Formula; System; Theory; Remark; Result
free-standing GaSe monolayer with an Au adatom; -; HSE06; not checked against measurements; defect formation energy in the neutral charge state, with the Au chemical potential set by fcc Au 2.50 eV
TiN(100) (clean surface); "reaction Ru(EtCp)2 → C14H17Ru* + H* (by C-H scission, on the surface's metal atoms; Ru(EtCp)2 = bis(ethylcyclopentadienyl)ruthenium) at a full inhibitor layer of N,N-dimethylaniline (bound by PhNMe2 → C8H10N* + ½ H2; 2.2 per nm²), less one molecule per cell,, 1.78 nm² surface unit cell, gas-phase pressure of 10 Pa"; transition-state theory on r2SCAN+rVV10; "not checked against measurements; a higher saddle may lie on the way; an unconfirmed saddle; its electronic state is in doubt; with estimated vibrations"; "Arrhenius Ea of the reaction from the adsorbed state at 250 °C 2.38 eV; log10(A / s⁻¹) for the reaction from the adsorbed state at 250 °C 13.5; log10 of the forward rate constant from the adsorbed state (s⁻¹) at 250 °C -9.4; log10 of the back-reaction rate constant in s⁻¹ at 250 °C 6.2; log10 of the reaction probability at 250 °C -15.6"
amorphous In-Ga-Zn-O (In:Ga:Zn = 3:1:2); "Zn atom (neighbours O at 1.90, 1.97 and 1.99 Å; nearest metal Ga at 2.68 Å; 1.96 Å from the defect) at an O vacancy (charge +1; the missing O was bonded to 1 In, 1 Ga and 2 Zn; nearest metals Ga at 1.9 Å, Zn at 2.0 Å, Zn at 2.4 Å, In at 2.6 Å and In at 3.4 Å)"; HSE06 on r2SCAN geometries; "a learned potential made the glass; this form is never the stable one in HSE06"; "s-channel spin population in the atom's projector augmented-wave sphere 0.043 electrons; p-electron spin moment of the atom within its PAW sphere 0.053 electrons; d-orbital spin population in the atom's PAW sphere 0.013 electrons"
bare Ta(110); "C atom (in C2H3O; bonded to O and C, and to 3 Ta of the surface) of reacted acetic acid (split into C2H3O (on Ta) and OH (on Ta)), coverage 0.81 per nm²"; RPBE ΔSCF on r2SCAN+rVV10 geometries; "not checked against measurements; other products may be lower"; vacuum-referenced C 1s binding-energy shift (work function of the adsorbate-free surface added) vs. gas-phase AcOH (C bonded to 2 O and C) -5.61 eV